{"formula": "gaseous GaH2(OMe)", "case": "name: dihydrido(methoxo)gallium", "xc": "binary-encounter-Bethe (BEB) theory on Hartree-Fock orbitals with an ωB97M-V threshold", "remark": "not checked against measurements", "ionization rate constant K_iz for Maxwellian electrons at T_e = 2 eV [m³/s]": 1.5e-16, "ionization rate constant K_iz for Maxwellian electrons at T_e = 3 eV [m³/s]": 1.3e-15, "ionization rate constant K_iz for Maxwellian electrons at T_e = 5 eV [m³/s]": 9.3e-15}
{"formula": "amorphous In-Zn oxide (In:Zn = 1:2)", "case": "O atom (bonded to 2 In and 2 Zn; 3.62 Å from the defect) at an O vacancy holding one H (charge -1; as H on metal; the missing O was bonded to 3 In and 2 Zn; nearest metals In at 1.8 Å, Zn at 2.1 Å, In at 2.3 Å, In at 2.8 Å and Zn at 2.9 Å)", "xc": "r²SCAN", "remark": "such values missed their lab check; a learned potential made the glass; it may ionize in a larger cell; metals trap two of the electrons, and in HSE06 such forms are almost never as stable as charge +1", "¹⁷O C_Q [MHz]": 1.36, "electric-field-gradient (EFG) asymmetry η": 0.20}
{"formula": "an O vacancy near the interface of HfO2/SiO2 on Si0.75Ge0.25(001) strained to Si", "case": "2.6 Å into the amorphous SiO2 from interface 1, the upper (001) face of Si0.75Ge0.25 against SiO2, total charge 0, reaction: among the atoms of Si-Si + HF, a step that breaks F-H and forms Hf-O, O-Hf, Si-H and Si-F", "xc": "r2SCAN+rVV10 + transition-state theory with a kT/h prefactor", "remark": "one path at one site in one model; a more direct path may be much lower; not checked against measurements", "decadic logarithm of the ZPVE-corrected rate constant of the reverse reaction in s⁻¹ at 125 °C": -41.4, "decadic logarithm of the ZPVE-corrected rate constant of the reverse reaction in s⁻¹ at 400 °C": -19.0}
{"formula": "monoclinic zirconium oxide", "case": "substitutional tantalum on the zirconium site paired with substitutional germanium on the zirconium site (Ta_Zr–Ge_Zr), charge 0, spin 1/2, about C1 symmetry, nucleus: Ge with 3 O at 1.84 to 1.86 Å, part of the defect and with the most spin", "xc": "HSE06", "remark": "this charge is never the stable one; the isotropic part lacks core polarization", "⁷³Ge hyperfine principal value A_1 (ordered by increasing magnitude) [MHz]": -1049, "⁷³Ge hyperfine principal value A_2 (ordered by magnitude) [MHz]": -1049, "largest-magnitude principal value of the ⁷³Ge hyperfine tensor [MHz]": -1096}
{"formula": "gaseous 1,4-C6H4F2", "case": "name: 1,4-difluorobenzene", "xc": "binary-encounter-Bethe (BEB) theory on G0W0 levels//ωB97X-D3(BJ)", "remark": "this method missed its lab check", "maximum total electron-impact ionization cross section [Å²]": 14.5}
{"formula": "Mo(CO)6 adsorption on chlorinated rutile-phase TiO2(110) (2.6 Cl_t and 2.6 Cl_br per nm²)", "case": "intact molecule, surface coverage 0.87 nm^-2", "xc": "rev-vdW-DF2//r2SCAN+rVV10", "remark": "not checked against measurements; depends on the slab's thickness", "adsorption energy E_ads (negative = exothermic) [eV]": -0.68}
{"formula": "rhombohedral Bi2Te3", "sg": "R-3m", "case": "B on Te's site, on the 6c site with 3 Bi + 2 Te neighbours at a mean 3.36 Å", "xc": "r2SCAN+rVV10 with HSE06 band edges", "remark": "unreliable, as a larger cell changes the relaxation energy greatly; this method missed its lab check on levels", "lattice relaxation energy for electron capture by the +4 charge state [eV]": 0.31, "mean phonon energy ħω for electron capture at q = +4 [meV]": 11}
{"formula": "Ir (iridium)", "sg": "Fm-3m", "case": "(111) cleavage through a layer of interstitial H, H areal density 31.27 nm⁻², i.e. 2 per 2D primitive cell, uncharged cell, interlayer spacing 2.22 Å at the cut", "xc": "r2SCAN+rVV10 on r2SCAN geometries", "remark": "not checked against measurements; the guests by themselves already part the crystal", "change in rigid work of separation per H atom relative to the pure crystal [eV]": -1.07, "rigid-block cohesive strength estimated at the separation of maximum traction in r2SCAN [GPa]": 3.00, "relative change in peak traction compared with the pure crystal, estimated at the r2SCAN peak opening [%]": -93.4}
{"formula": "Ni3Si (trinickel silicide)", "sg": "Pm-3m", "case": "vacancy-mediated silver diffusion, on the Ni sublattice, in a pair with one Ni vacancy", "xc": "r²SCAN", "Bader charge on Ag at the saddle point [e]": -0.24, "local magnetic moment on Ag in the transition state [μ_B]": 0, "relaxation volume ΔV_rel at the transition state [Å^3]": 6.1, "shortest Ag-Ni interatomic distance at the saddle point [Å]": 2.48, "shortest Ag-Si interatomic distance at the saddle point [Å]": 2.58}
{"formula": "silanol-terminated SiO2 (α-cristobalite, (101) face) with 4.9 single ≡Si–OH sites per nm²", "case": "C atom (bonded to 3 H and C; 2.6 Å above the adsorbate-free surface's top heavy atom) of intact adsorbed AlEt2Cl, θ = 0.61 nm⁻²", "xc": "r2SCAN on r2SCAN+rVV10 geometries", "net Bader charge of the carbon atom in the ground state [e]": 0.00, "C Bader charge (core-hole state, incl. hole charge) [e]": -1.10, "increase in the adsorbate's Bader electron population with the core hole (an overestimate of the charge transfer)": 0.05}
{"formula": "hydroxylated α-Al2O3(0001), with 15.3 bridging OH per nm²", "case": "Si atom (in a molecule with no bond to the surface; bonded to N and 3 C; one of 2 alike) of intact adsorbed SiMe3(NHSiMe3), coverage 0.73 per nm²", "xc": "HSE06 ΔSCF on r2SCAN+rVV10 geometries", "remark": "not checked against measurements", "Si 2p3/2 binding energy shift referenced to Si bonded to N and 3 C in gaseous SiMe3(NHSiMe3) [eV]": -0.96}
{"formula": "monoclinic hafnium dioxide", "case": "substitutional tin on the hafnium site paired with substitutional carbon on the oxygen site (Sn_Hf–C_O), O site with Hf coordination number 3 and average bond distance 2.08 Å, supercell moment 1 μB for charge +1, 2 μB for charge 0", "xc": "HISS", "remark": "one charge is never the lowest (negative U); the spin is unsure", "ΔQ (+1/0) [amu^½ Å]": 6.32, "maximum atomic displacement between charge states +1 and 0 [Å]": 0.90}
{"formula": "In-Ga-Zn oxide (amorphous, 3:1:1 metal atomic ratio)", "case": "In atom (bonded to 5 O; 3.80 Å from the defect) at an O vacancy holding one H (charge -1; as H on metal; the missing O was bonded to 2 In and 2 Zn; nearest metals Zn at 1.8 Å, Zn at 1.9 Å, In at 2.1 Å, In at 2.6 Å and Zn at 3.7 Å)", "xc": "r²SCAN", "remark": "such values missed their lab check, which had only other elements; a learned potential made the glass; it may ionize in a larger cell; metals trap two of the electrons, and in HSE06 such forms are almost never as stable as charge +1", "quadrupole coupling constant C_Q of ¹¹⁵In [MHz]": 117, "electric-field-gradient (EFG) asymmetry η": 0.62}
{"formula": "Si–H bond cleavage in the silicon cluster model Si(SiH3)2F-H by NH2O⁻ in aqueous solution", "case": "3 additional explicit water molecules, 1 M etchant, associative mechanism", "xc": "ωB97M-V/SMD//B3LYP-D4", "remark": "this method missed its lab check; no saddle was found, so a constrained structure stands in for it", "activation free energy ΔG‡ from the isolated reactants to TS1 at 25 °C (H transfer with formation of the Si-O bond) [kJ/mol]": 25.0}
{"formula": "Ge(111) whose top-layer Ge atoms each carry one H", "case": "etch step (*Ge)3Ge(OCH3) + HF(g) → (*Ge)2GeF(OCH3) + *GeH (HF breaking the Ge-Ge back bond), surface area of 1.25 nm² per cell", "xc": "RPBE//r2SCAN+rVV10", "remark": "r2SCAN+rVV10 missed its lab check on barriers", "activation barrier relative to the adsorbed state [eV]": 2.26, "TS energy relative to separated reactants [eV]": 1.96, "activation energy of the reverse reaction [eV]": 1.22}
{"formula": "CuAl2 (copper dialuminide)", "sg": "I4/mcm", "case": "vacancy-mediated antimony diffusion, on the Al sublattice, in a pair with one Al vacancy", "xc": "r²SCAN", "local magnetic moment on Sb in the most stable configuration [μ_B]": 0, "relaxation volume Ω_rel of the lowest-energy state [Å^3]": 5.6, "nearest antimony-copper separation in the lowest-energy state [Å]": 2.58, "nearest antimony-aluminum separation in the lowest-energy state [Å]": 2.77}
{"formula": "Si2N2O (disilicon dinitride oxide)", "sg": "Cmc2_1", "case": "substitutional phosphorus on the silicon site paired with substitutional boron on the silicon site (P_Si–B_Si), charge +1, spin 1/2, about C1 symmetry, nucleus: Si with 1 O at 1.60 Å and 3 N at 1.70 to 1.81 Å, 1.81 Å from the atom with the most spin", "xc": "HSE06", "remark": "not fully relaxed; the isotropic part lacks core polarization", "weakest principal silicon-29 hyperfine coupling [MHz]": 26.9, "²⁹Si hyperfine parameter A_2 (principal values ordered by magnitude) [MHz]": 27.4, "largest-magnitude principal value of the ²⁹Si hyperfine tensor [MHz]": 28.2}
{"formula": "O vacancy near the interface of orthorhombic HfO2(100) on amorphous SiO2", "case": "1.8 Å into the orthorhombic HfO2 from interface 1, total charge 0, reaction: the O vacancy + H2 → 2 H on its cations", "xc": "RPBE", "remark": "one path at one site in one model; an end point may not be fully relaxed; more than one step, with one saddle converged; not checked against measurements", "forward activation energy [eV]": 0.54}
{"formula": "α-quartz GeO2", "sg": "P3121", "case": "Y on Ge's site, charge +2, spin 3/2, about C1 symmetry", "xc": "PBEsol on HSE06 geometries", "remark": "a lower, rearranged state exists; a state with opposed spins is lower; the ground state is unsure", "total spin population on the Ge atoms [electrons]": -0.03, "total spin population on the O atoms [electrons]": 3.05, "total spin population on the Y atoms [electrons]": -0.02}
{"formula": "reaction NiCp(NO)(g) + 2 SiH3N(CH3)2(g) → NiSi2(s) + 2 CH3NCH2(g) + 3/2 C2H2(g) + HCN(g) + CO(g) + 9/2 H2(g)", "xc": "rev-vdW-DF2", "remark": "this method missed its lab check, putting depositions too far uphill", "electronic energy change of the reaction, ΔE [eV]": 5.06, "ΔG_rxn (200 °C, each gas at 1 bar) [eV]": -0.32, "ΔG_rxn (300 °C, each gas at 1 bar) [eV]": -1.27, "ΔG_rxn (400 °C, each gas at 1 bar) [eV]": -2.24}
{"formula": "otherwise clean Si(001)-(2×1) with a Ge top layer", "case": "reaction SiHCl* → SiCl* + H* (decomposition of an adsorbed fragment; the group's H moves to a surface Ge atom that is bonded to its site) bridging neighbouring atoms of two dimers in one row (Ge and Ge), A = 2.36 nm² per surface cell", "xc": "r2SCAN+rVV10", "remark": "the reference surface relaxed to a lower form", "zero-point vibrational energy correction to the barrier height [eV]": -0.09}
{"formula": "Al–F bond-breaking reaction of AlF2(H2O)3-F with HF in water", "case": "plus 3 explicit H2O, etchant conc. 1 M, route beginning with attachment of the incoming group to the metal", "xc": "DLPNO-CCSD(T)/CBS//B3LYP-D4 plus ωB97M-V/SMD solvation", "remark": "this method missed its lab check", "relative free energy of the product complex (PC) at 25 °C, with the sum of the isolated reactants set to zero [kJ/mol]": 0.6}
{"formula": "hexagonal gallium(III) nitride", "case": "fluorine interstitial paired with substitutional phosphorus on the nitrogen site (F_i–P_N), net magnetization 0 μB (q = +1), 1 μB (q = 0)", "xc": "HISS", "remark": "one charge is never the lowest (negative U); this method missed its lab check", "trap level E_t − E_v (+/0) [eV]": 2.23, "trap depth E_c − E_t (+/0) [eV]": 1.83}
{"formula": "Cl solute at a symmetric Σ11 (113)/[1-10] tilt boundary in BCC W", "case": "interstitial solute, 1.0×10¹⁴ atoms/cm²", "xc": "LAK + Landauer transport", "remark": "the same calculation in r2SCAN missed its lab check on pure metals' clean boundaries; may not be converged", "solute contribution to the specific grain boundary resistance [fΩ m²]": 0.24, "specific resistance [fΩ m²]": 1.72, "average electron reflection coefficient [%]": 56.3, "areal Landauer conductance [×10¹⁵ S/m²]": 0.3284}
{"formula": "In-Ga-Zn oxide (amorphous, 1:3:6 metal atomic ratio)", "case": "O atom (bonded to 1 In, 1 Ga and 2 Zn; to 1 Ga and 2 Zn without the defect; 3.29 Å from the defect) at interstitial H (charge +1; as a hydroxyl; nearest metals Ga at 2.2 Å, Zn at 2.3 Å, Zn at 2.3 Å, Zn at 2.7 Å and Zn at 2.8 Å)", "xc": "r²SCAN", "remark": "not checked against measurements; a learned potential made the glass; includes a lasting rearrangement of the glass; without the cell's charged background, about 0.2 eV higher per unit of positive charge; with the core hole its sign may differ", "initial-state O 1s core-level binding energy shift relative to the O average in the defect-free film [eV]": 0.43, "O 1s BE shift (initial state only, same atom, defective minus pristine) [eV]": 0.78}
{"formula": "a-In-Zn-O (cation ratio In:Zn = 1:3)", "case": "O atom (bonded to 4 Zn; 3.68 Å from the defect) at interstitial H (charge -1; as a hydroxyl; nearest metals Zn at 2.4 Å, Zn at 2.9 Å, In at 2.9 Å, Zn at 2.9 Å and In at 3.0 Å)", "xc": "HSE06 on r2SCAN geometries", "remark": "such values missed their lab check; a learned potential made the glass; it may ionize in a larger cell; metals trap two of the electrons, and in HSE06 such forms are almost never as stable as charge +1; includes a lasting rearrangement of the glass", "¹⁷O C_Q [MHz]": 2.80}
{"formula": "polar orthorhombic (Pca21) Hf0.5Zr0.5O2 with Pr on 12.5% of the cation sites and compensating vacancies on 3.12% of the O sites", "case": "σ = 0, single SQS configuration, Hf14Zr14Pr4O62", "xc": "LDA", "remark": "not checked against measurements", "arithmetic mean of the Voigt and Reuss bulk moduli [GPa]": 212, "Hill-averaged shear modulus [GPa]": 88}
{"formula": "AlN(0001) with 75% NH2 and 25% NH3 on the top-layer Al sites", "case": "F atom (in HF; bonded to H; accepting 2 H bonds from N, donating an H bond to N) of reacted ClF3 (split into ClF2 (with no bond to the surface) and F (on H)), θ = 1.00 nm⁻²", "xc": "r2SCAN on r2SCAN+rVV10 geometries", "remark": "the slab has an unscreened polarization field; other products may be lower", "net Bader charge of the fluorine atom in the ground state [e]": -0.79, "F Bader charge (core-hole state, incl. hole charge) [e]": 0.01, "increase in the adsorbate's Bader electron population with the core hole (an overestimate of the charge transfer)": 0.26}
{"formula": "CoSi (cobalt monosilicide)", "sg": "P2_13", "case": "chlorine interstitial migration, P_Cl2 = 1 bar, hypothetical dilute solution with compound formation suppressed", "xc": "r2SCAN+rVV10 + harmonic transition-state theory on rescaled r2SCAN geometries and vibrations", "remark": "not checked against measurements; the small cell strains the interstitial, raising its energy; the small cell strains the saddle, raising its energy; one saddle of the network is mostly a move of host atoms, with an assumed prefactor; an unconverged hop may be higher; a lower path may have been missed", "common logarithm of the permeability coefficient in atoms per metre per second at 100 °C": -112.0, "common logarithm of the permeability coefficient in atoms per metre per second at 400 °C": -54.7, "common logarithm of the permeability coefficient in atoms per metre per second at 800 °C": -28.1}
{"formula": "hydroxylated wurtzite ZnO(0001) (5.6 bridging OH/nm²)", "case": "Cl atom (bonded to Si; accepting an H bond from O) of intact adsorbed SiH2Cl2, θ = 0.92 nm⁻²", "xc": "HSE06 ΔSCF on r2SCAN+rVV10 geometries", "remark": "its lab check passed, but had no case like this; the slab has an unscreened polarization field; the slab's own field lowers the top's lines by roughly 0.2 eV against the substrate's; at best metastable, as a reacted form is lower; a bond of the surface opens", "Cl 2p3/2 binding energy (referenced to the vacuum level of the adsorbate-free surface, calibrated to one measured line) [eV]": 201.46}
{"formula": "interstitial Co in amorphous ZrSiO4", "case": "defect charge 0, ensemble average over cells", "xc": "r²SCAN", "remark": "a learned potential made the glass; charge or spin leaves the guest in some cells", "Bader charge on the cobalt (Co) atom at the migration transition state [e]": 0.59, "saddle-point net spin moment for migration [μ_B]": 1, "nearest-neighbour distance of Co at the migration saddle point [Å]": 1.91, "strain energy of the glass at the transition state of migration [eV]": 1.09}
{"formula": "gaseous V(NHMe)4", "case": "name: tetrakis(methylamido)vanadium", "xc": "ωB97M-V//ωB97X-D3(BJ)", "remark": "not checked against measurements", "vertical IP [eV]": 7.15, "adiabatic ionization energy [eV]": 6.42, "adiabatic electron affinity [eV]": 0.61}